Compound	Space group	Case	Theory	Remark	ΔE_sub [eV]
pyrite-type PdSe2	-	tin dopant on a palladium site, 1 in 8	HSE	-	0.8
Li2MnBr5	Cm	Co substituting for Mn, 1 in 4	r²SCAN	-	2.2
Ca1 Ge2 In2	P-3m1, trigonal	lanthanum dopant on a calcium site, 1 in 6	r2SCAN+SOC	-	-0.5
SnS2	C2/m	P substituting for S, 1 in 24	HSE06+D3(BJ)	doubtful: it includes the strain energy of another functional's geometry	2.1
O1 Zr2	P-3m1, trigonal	carbon dopant on an oxygen site, 1 in 9	HSE	-	3.1
In2 S1 Se3 Zn1	P1, triclinic	iodine dopant on a selenium site (site 2 of 3), 1 in 15	r2SCAN+rVV10	doubtful: it includes the strain energy of another functional's geometry	1.3
CsCl-type RhIn	-	manganese dopant on a rhodium site, 1 in 16	optPBE-vdW	doubtful: it includes the strain energy of another functional's geometry	1.6
Ga4 Zr5	P6_3/mcm, hexagonal	hafnium dopant on a zirconium site (14-fold site), 1 in 20	SevenNet-0 (machine-learned potential)	-	0.1
WP2	C2/m	Bi substituting for W, 1 in 12	GGA-PBEsol	-	5.3
NaScIn2Cl6	R3	Mg substituting for In (site 2 of 2), 1 in 8	HSE	-	0.1
Al6 Ru1	Cmcm, orthorhombic	mercury dopant on an aluminum site (site 3 of 3), 1 in 24	HSE	doubtful: it includes the strain energy of another functional's geometry	0.9
NbIr2Rh	P4/mmm	Mo substituting for Nb, 1 in 8	PET-OMAD-S (machine-learned potential)	-	1.3
MoSi2-type Ti2Pd	I4/mmm, tetragonal	scandium dopant on a titanium site, 1 in 18	GGA-PBEsol	-	0.1
Mn1 Pt6 Y1	P4/mmm, tetragonal	copper dopant on a platinum site (next to 4 Mn and 8 Pt), 1 in 24	PET-OMat-S (machine-learned potential)	-	0.2
A15 V3Pt	-	chromium dopant on a platinum site, 1 in 8	GGA-PBEsol	-	1.0
S10 Ti2 Zr3	P-1, triclinic	nitrogen dopant on a sulfur site (site 3 of 5), 1 in 20	PET-OMat-S+D3(BJ) (machine-learned potential)	-	1.3
Ba2 Hf1 Nb1 O6	I4/mmm, tetragonal	fluorine dopant on an oxygen site, 1 in 18	r²SCAN	-	0.9
ScAlO3 perovskite	-	erbium dopant on a scandium site, 1 in 8	GGA-PBEsol	-	0.5
La3 Se6 Y2	C2/m, monoclinic	sulfur dopant on a selenium site (next to 3 Y), 1 in 18	DFT-LDA	doubtful: it includes the strain energy of another functional's geometry	-0.5
Hf2 Se7 Te3 Zr3	P1, triclinic	arsenic dopant on a selenium site (site 4 of 7), 1 in 14	HSE06+D3(BJ)	-	1.9
Cu2 Ge1 Te4 Zn1	I-4, tetragonal	tin dopant on a zinc site, 1 in 4	r²SCAN	doubtful	1.8
Al2 Au10 Sr1	P-1, triclinic	platinum dopant on a gold site (next to 2 Al, 7 Au and 1 Sr), 1 in 20	MACE-MPA-0 (machine-learned potential)	-	-0.2
N4 Nb1 Ti1 Zr2	P4mm, tetragonal	oxygen dopant on a nitrogen site (next to 4 Nb, 1 Ti and 1 Zr), 1 in 16	MS-PBEl	doubtful: it includes the strain energy of another functional's geometry	-1.1
damiaoite (PtIn2)	-	tantalum dopant on a platinum site, 1 in 8	HSE	-	4.5